Simulation summary

DFT (r2SCAN) run on MnHfN2 (P2/c) finished: total magnetic moment per atom = 0.0 μB per atom
r2SCAN+U run on CoO2 (Pa-3) (remark: the magnetic order is undecided) finished: total magnetic moment per atom = 0.0 μB per atom
DFT (r2SCAN) run on Co4Pd4SnGe3 (Amm2) finished: total magnetic moment per atom = 0.0 μB per atom
DFT (r2SCAN) run on NbLi3O4 (C2/m) finished: elastic shear modulus = 58 GPa, Young's modulus E = 145 GPa
r2SCAN+U run on Fe2ZnF8 (P-4) finished: maximum altermagnetic spin splitting = 0.20 eV, average altermagnetic spin splitting = 0.043 eV, energy of the lowest non-altermagnetic order relative to the lowest altermagnetic order = 0.4 meV per magnetic atom
DFT (r2SCAN) run on Fe2NbHf3 (Fd-3m) finished: maximum local magnetic moment = 2.34 μB, saturation magnetization = 0.00 T, abs((N_↑ − N_↓)/(N_↑ + N_↓)) at E_F = 0.00 %, ferromagnetic stabilization energy relative to the lowest competing magnetic order = -43.6 meV per magnetic atom
DFT (r2SCAN) run on VCdCaO3Te (P1) finished: maximum local magnetic moment = 0.85 μB, saturation magnetization = 0.00 T, ferromagnetic stabilization energy relative to the lowest competing magnetic order = -3 meV per magnetic atom
r2SCAN+U run on Mo12CoZn7Cd4O48 (P1) finished: mean atomic volume = 37 Å3/atom
r2SCAN+U run on RuScFeO5 (Cc) finished: theoretical density = 5.26 g/cm3, ΔE vs. competing phases = 70 meV per atom
DFT (r2SCAN) run on Co6B (Pbcm) finished: maximum local magnetic moment = 1.98 μB, saturation magnetization = 1.63 T, abs((N_↑ − N_↓)/(N_↑ + N_↓)) at E_F = 60 %, ferromagnetic stabilization energy relative to the lowest competing magnetic order = 119 meV per magnetic atom
DFT (r2SCAN) run on MnCo2P (Fm-3m) finished: maximum local magnetic moment = 3.35 μB, saturation magnetization = 1.61 T, abs((N_↑ − N_↓)/(N_↑ + N_↓)) at E_F = 100 %, ferromagnetic stabilization energy relative to the lowest competing magnetic order = 189.2 meV per magnetic atom
DFT (r2SCAN) run on TlGeSe3 (P21/c) finished: theoretical density = 5.36 g/cm3, ΔE vs. competing phases = 31 meV per atom, E_coh = 3.06 eV/atom